DFT results

Task: estimate the DFT-PBEsol result for monoclinic PtNiBaP₃ (P2₁/c, no. 14).
Answer: density of states within about 0.4 eV of the Fermi energy 0.269 states/eV per atom and alloy formation enthalpy from the P21/c parent compounds BaPt₂P₃ and BaNi₂P₃ 26.78 meV per atom

Q: What does r2SCAN+SOC give for Ta_Ca in rhombohedral Al₃RhCa₂ (R-3m, no. 166) (1 in 8)?
A: The density of states within about 0.4 eV of the Fermi energy is 0.519 states/eV per atom.

Q: What does optB88-vdW give for Al_Co (6-fold site) in cubic Co₇Ti₄Ge₆ (Im-3m, no. 229) (1 in 14) (remark: doubtful: it includes the strain energy of another functional's geometry)?
A: The energy of substitution is 2.57 eV.

Q: What does AM05 give for L12-ordered Pt₃Co?
A: The density of states within about 0.4 eV of the Fermi energy is 1.393 states/eV per atom, the spin polarization P close to the Fermi level is -46.46 % and the maximum spin magnetic moment on a single atom is 1.947 μB.
When Pt3Co (Pm-3m) is measured, the ordered moment is 1.64 μB (L1_2 ordered, for Co, bulk, chemically ordered, polarized neutron scattering).

Task: estimate the DFT-HSE06 result for the (11-20) surface plane of hexagonal Sn₃CuAu₂ (P6₃22, no. 182) (3.7 Å film).
Answer: calculated bandgap energy 0.00 eV

Q: What does r2SCAN+SOC give for neutral Mg_Y in tetragonal AlY₂MgN (P4/mmm, no. 123) (40-atom cell)?
A: The density of states within about 0.4 eV of the Fermi energy is 0.211 states/eV per atom.

Task: estimate the rev-vdW-DF2 result for Sn_Ga in tetragonal GaPdRhTi (I-4m2, no. 119) (1 in 8) (remark: doubtful: it includes the strain energy of another functional's geometry).
Answer: energy of substitution 1.29 eV

Task: estimate the optB88-vdW result for the (100) surface plane of tetragonal MnSr₂O₃F (P4/nmm, no. 129) (3.8 Å film) (remark: not the ground state).
Answer: maximum spin magnetic moment on a single atom 3.497 μB

Task: estimate the DFT-HSE06 result for SrSnS2 (P21/m).
Answer: cell length a 4.347 Å, unit-cell parameter b 4.161 Å, length of lattice vector c 11.79 Å, mass density 4.216 g/cc, mean nearest-neighbor separation 2.789 Å and ∠(a, c) of the conventional cell 92.12 deg

Task: estimate the DFT-PBEsol result for tetragonal GaCuY₂ (P4/mmm, no. 123).
Answer: density of states within about 0.2 eV of the Fermi energy 0.723 states/eV per atom, mean carrier speed at the Fermi energy 3.213 10⁵ m/s, isotropic shear modulus μ (Hill approximation) 38.22 GPa, VRH-averaged elastic modulus E 97.89 GPa, C11 112.8 GPa and C12 50.10 GPa

Q: What does DFT-PBEsol give for ScGe2TaO8 (I-4m2)?
A: The electron band mass is 1.25 m_0.

Task: estimate the optPBE-vdW result for the (001) surface plane of tetragonal Pd₂Ta (I4/mmm, no. 139) (16.7 Å film).
Answer: calculated bandgap energy 0.00 eV

Task: estimate the HSE06+D3 result for a sheet of AgAuCl4 (C2/c) (2 layers).
Answer: calculated minimum direct energy gap 2.293 eV

Q: What does DFT-r2SCAN give for Sn_Bi in monoclinic BiScK₂Te₄ (P2/m, no. 10) (1 in 4)?
A: The cell length a is 7.726 Å, the unit-cell parameter b is 4.415 Å, the length of lattice vector c is 8.543 Å, the average bond length at the dopant site (6 nearest neighbors) is 3.073 Å and the relative change in volume per atom is -0.611 %.

Task: estimate the r2SCAN+D3(BJ)-ATM result for Cu_Mg (4-fold site) in hexagonal Mg₂Ge₃O₈ (P6₃mc, no. 186) (1 in 4).
Answer: total spin moment m_s of the cell 1 μB and maximum spin magnetic moment on a single atom 0.649 μB

Q: What does DFT-HSE06 give for PbSbO2I (Cmcm)?
A: The volume is 22.2 Å3/atom.

Task: estimate the PET-OMat-S (machine-learned potential) result for triclinic Al₂ZnSeTe₃ (P1, no. 1).
Answer: isotropic shear modulus μ (Hill approximation) 20.20 GPa, VRH-averaged elastic modulus E 49.89 GPa, isotropic Poisson ratio (VRH) 0.235, polycrystalline longitudinal sound velocity 3.562 km/s, transverse elastic wave velocity in the polycrystal 2.098 km/s and Θ_D (elastic) 222.7 K

Task: estimate the DFT-HSE06 result for neutral Nᵢ in monoclinic In₂Ba₆O (P2₁/c, no. 14) (36-atom cell, from the pure elements) (remark: doubtful: it includes the strain energy of another functional's geometry).
Answer: defect formation energy -1.74 eV

Task: estimate the MS1 result for neutral V_Bi (7-fold site) in graţianite (Bi₂MnS₄) (28-atom cell, from the pure elements) (remark: not the ground state; doubtful: it includes the strain energy of another functional's geometry).
Answer: defect formation energy 1.70 eV

Q: What does DFT-HSE06 give for the (10-11) surface plane of rhombohedral PtRu (R-3m, no. 166) (7.0 Å film)?
A: The density of states within about 0.2 eV of the Fermi energy is 0.840 states/eV per atom.

Q: What does SOGGA11 give for N_C (next to 3 Ta and 3 Ti) in trigonal AlTaTi₂C₂ (P-3m1, no. 164) (1 in 16) (remark: doubtful)?
A: The energy of substitution is -0.71 eV.

Task: estimate the HISS result for the (010) surface plane of monoclinic ordered In₀.₅Ga₀.₅S (P2₁/m, no. 11) (5.5 Å film).
Answer: calculated bandgap energy 2.49 eV

Task: estimate the v2-sregTM result for S_Te (site 1 of 3) in trigonal Sn₄Te₅ (P-3m1, no. 164) (20% S).
Answer: density of states within about 0.4 eV of the Fermi energy 0.443 states/eV per atom

Task: estimate the TM result for a neutral Cl vacancy in Cs2HfF4Cl2 (C2/m) (36-atom cell).
Answer: total spin moment m_s of the cell 1 μB

Q: What does DFT-HSE06 give for a neutral Te vacancy (next to 3 Hg and 1 Zn) in MgHgZn2Te4 (P3m1) (32-atom cell, from the pure elements) (remark: doubtful: it includes the strain energy of another functional's geometry)?
A: The defect formation energy is 2.13 eV.

Task: estimate the PET-MAD-S 1.6 (machine-learned potential) result for tetragonal Al₂Zn₂Mg (I4/mmm, no. 139).
Answer: C44 29.72 GPa and isotropic Poisson ratio (VRH) 0.335

Q: What does DFT-PBEsol give for the (11-20) surface plane of trigonal NiCo₂VSi₅ (P3m1, no. 156) (3.8 Å film)?
A: The calculated bandgap energy is 0.00 eV.

Q: What does r2SCAN+rVV10 give for monoclinic PbSn₅Se₈ (C2/m, no. 12)?
A: The ΔE_f is -0.43 eV per atom.

Task: estimate the PET-MAD-S 1.6 (machine-learned potential) result for Sn_Al in orthorhombic AlPdPt₂ (Fmmm, no. 69) (1 in 8).
Answer: energy of substitution 1.25 eV

Task: estimate the r2SCAN+D3(BJ) result for the (11-20) surface plane of trigonal TaHfCN (P3m1, no. 156) (4.6 Å film).
Answer: surface energy 3.60 J m-2

Task: estimate the DFT-HSE06 result for the (110) surface plane of orthorhombic PdSc₃O (Cmcm, no. 63) (12.7 Å film).
Answer: calculated bandgap energy 0.00 eV

Q: What does DFT (LDA) give for neutral V_O (next to 1 Ge) in monoclinic ordered Cd₂Sn₀.₅Ge₀.₅O₄ (C2/m, no. 12) (28-atom cell, from the pure elements) (remark: doubtful: it includes the strain energy of another functional's geometry)?
A: The defect formation energy is 3.07 eV.